## In₄AlAsSb₄ in P1, tin incorporated on the indium sublattice (site 4 of 4), 1 in every 12 substituted
PBEsol results
remark: doubtful
substitution energy: 0.57 eV

## Nb6MoRu in I4/mmm, Au substituting for Ru, 1 in 4
optB86b-vdW results
remark: doubtful: it includes the strain energy of another functional's geometry
substitution energy: 0.88 eV

## Mo₅B₃ in Fmmm, sulfur incorporated on the boron sublattice (10-fold site), 1 in every 12 substituted
r2SCAN results
substitution energy: 0.93 eV

## Ni2GaO4 in I41/amd, Pt substituting for Ni, 1 in 8
r2SCAN results
substitution energy: 1.12 eV

## La₃ScZn₄ in P4/mmm, titanium incorporated on the scandium sublattice, 1 in every 4 substituted
HSE06 results
substitution energy: 0.91 eV

## TiIr₄Zn₂Ga in P4/mmm, hafnium incorporated on the titanium sublattice, 1 in every 4 substituted
PBEsol results
remark: doubtful: two programs disagree under PBEsol
substitution energy: 0.04 eV

## Ta2AlC MAX phase in P63/mmc, Zn substituting for Al, 1 in 8
PBEsol results
substitution energy: 0.53 eV

## In₃Te₄ in R3̄m, gold incorporated on the indium sublattice (site 2 of 2), 1 in every 12 substituted
rVV10 results
substitution energy: 0.87 eV

## CdHgZn₂Te₄ in P4̄m2, gallium incorporated on the mercury sublattice, 1 in every 4 substituted
SCAN+rVV10 results
remark: doubtful: it includes the strain energy of another functional's geometry
substitution energy: 0.51 eV

## LaZnSi in P63/mmc, In substituting for Zn, 1 in 12
r2SCAN+SOC results
remark: doubtful: it includes the strain energy of another functional's geometry
substitution energy: 0.21 eV

## ScCuGe in P31m, silicon incorporated on the germanium sublattice (next to 3 Cu and 6 Sc), 1 in every 9 substituted
PBEsol results
substitution energy: 0.00 eV

## Ga₂AlAs₃ in Cc, tellurium incorporated on the arsenic sublattice (site 3 of 3), 1 in every 24 substituted
rSCAN results
remark: doubtful: it includes the strain energy of another functional's geometry
substitution energy: 1.29 eV

## AgBi₂Se₃Cl in P2₁/m, iodine incorporated on the chlorine sublattice, 1 in every 4 substituted
HSE06 results
remark: doubtful: it includes the strain energy of another functional's geometry
substitution energy: 0.83 eV

## Pt₄CuSe₈ in R3̄m, phosphorus incorporated on the selenium sublattice (3-fold site), 1 in every 16 substituted
PBEsol results
substitution energy: 0.61 eV

## Mg₂SiO₄ (magnesium orthosilicate) in P3̄m1, hydrogen incorporated on the oxygen sublattice (site 1 of 2), 1 in every 24 substituted
optB86b-vdW results
remark: doubtful: it includes the strain energy of another functional's geometry
substitution energy: 7.47 eV

## Ta₃In in Pm3̄n, cadmium incorporated on the indium sublattice, 1 in every 8 substituted
r2SCAN results
substitution energy: 0.80 eV

## SnSi₃ in P3m1, germanium incorporated on the tin sublattice (site 2 of 2), 1 in every 8 substituted
PBEsol results
substitution energy: -0.39 eV

## WAlO₄ in C2/m, tantalum incorporated on the aluminum sublattice, 1 in every 6 substituted
vdW-DF3-opt2 results
remark: doubtful: it includes the strain energy of another functional's geometry
substitution energy: 1.71 eV

## Ti₂AlC MAX phase, germanium incorporated on the carbon sublattice, 1 in every 8 substituted
HSE06 results
substitution energy: 4.43 eV

## Ba₅NbN₄F₂ in Amm2, phosphorus incorporated on the nitrogen sublattice (4-fold site), 1 in every 16 substituted
MACE-MPA-0 (machine-learned potential) results
substitution energy: -0.31 eV

## In₄GaN₅ in I4̄, silicon incorporated on the nitrogen sublattice (next to 4 In), 1 in every 15 substituted
r2SCAN+D4 results
substitution energy: 3.78 eV

## C11b Cr₂Al in I4/mmm, zirconium incorporated on the chromium sublattice, 1 in every 18 substituted
r2SCAN results
substitution energy: 1.36 eV

## Ru₃Al₂B₂ in Cmmm, gallium incorporated on the aluminum sublattice, 1 in every 10 substituted
HSE06 results
substitution energy: 0.95 eV

## ScIn4Ga3N8 in Cm, Zn substituting for In (site 2 of 4), 1 in 8
HSE06 results
remark: doubtful: it includes the strain energy of another functional's geometry
substitution energy: 1.70 eV

## Ti₃B₄ in C2/m, carbon incorporated on the boron sublattice (3-fold site), 1 in every 20 substituted
HSE06 results
substitution energy: 0.89 eV

## InAl₂C in P6₃/mmc, zinc incorporated on the indium sublattice, 1 in every 8 substituted
r2SCAN results
substitution energy: 0.22 eV

## Ba₂LaTaO₆ in R3̄, selenium incorporated on the oxygen sublattice, 1 in every 18 substituted
HSE06 results
substitution energy: 3.26 eV

## Ca₂Pd₃AuSi₄ in P4̄m2, copper incorporated on the gold sublattice, 1 in every 4 substituted
WC results
remark: doubtful: it includes the strain energy of another functional's geometry
substitution energy: 0.29 eV

## TiW2 in Fd-3m, V substituting for Ti, 1 in 8
MACE-MPA-0 (machine-learned potential) results
substitution energy: 0.94 eV

## KNaS in Pnma, Se substituting for S, 1 in 8
PBEsol results
substitution energy: 0.07 eV

## RuRh₂Co₂Al₅ in Cm, cadmium incorporated on the aluminum sublattice (next to 6 Al, 3 Co, 4 Rh and 1 Ru), 1 in every 15 substituted
MACE-MPA-0 (machine-learned potential) results
substitution energy: 2.49 eV

## YAgS₂ in P3m1, cadmium incorporated on the silver sublattice, 1 in every 9 substituted
PBEsol results
substitution energy: 0.78 eV